Calculated properties

Q: What does r²SCAN give for LiAc(CO3)2 (space group #15)?
A: The electron DOS mass mde is 4.6 m_e, the Nc at 300 K is 2.5e+20 cm⁻³, the energy offset of the second conduction band from the first is 0.00 eV, the effective mass of holes is 8.0 m_e, the hole DOS mass mdh is 12 m_e and the hole effective density of states (Nv) at 300 K is 1e+21 cm⁻³.

Task: estimate the r²SCAN result for Pd6Al5 (space group #71).
Answer: spectral width of the hyperbolic regime 0.00 eV and avg. Im ε_inter for λ from 800 to 2500 nm 37

Task: estimate the r²SCAN result for CaLa2Sc (space group #123).
Answer: mean Ca Bader volume 24.9 Å3, mean La Bader volume 40.7 Å3 and mean Sc Bader volume 36.2 Å3

Q: What does r²SCAN give for ScHf5Rh6 (space group #65)?
A: The interband contribution to ε2 at 0.5 eV is 38, the interband contribution to ε2 at 0.75 eV is 19, the interband contribution to ε2 at 1 eV is 9.3, the interband contribution to ε2 at 1.25 eV is 8.6, the interband contribution to ε2 at 1.5 eV is 8.0 and the interband contribution to ε2 at 2 eV is 7.1.

Q: What does r²SCAN give for Ca3Ag2AuIn3 (space group P-62m)?
A: The ε′(633 nm) is -9.6 and the imaginary part of the dielectric function at 633 nm is 18.

Q: What does r2SCAN+rVV10 give for Hf2BCl2 (space group R-3m)?
A: The distance between the nearest hafnium and boron atoms is 2.35 Å and the distance between the nearest hafnium and chlorine atoms is 2.64 Å.

Task: estimate the r²SCAN result for Zr2Be2Al (space group #127).
Answer: mean Bader charge on zirconium atoms 1.18 e and mean Bader charge on aluminum atoms -0.77 e

Q: What does r²SCAN give for Sc5RuIr4 (space group #123)?
A: The ε′(633 nm) is -8.6 and the imaginary part of the dielectric function at 633 nm is 12.